| compound | theory | valence band offset E<sub>v</sub>(LaGaO<sub>3</sub>) − E<sub>v</sub>(Si) [eV] | conduction band offset E<sub>c</sub>(LaGaO<sub>3</sub>) − E<sub>c</sub>(Si) [eV] |
|---|---|---|---|
| orthorhombic LaGaO<sub>3</sub> (001) grown on cubic Si (110) | r2SCAN+rVV10 with HSE06 band edges | -4.14 | 0.25 |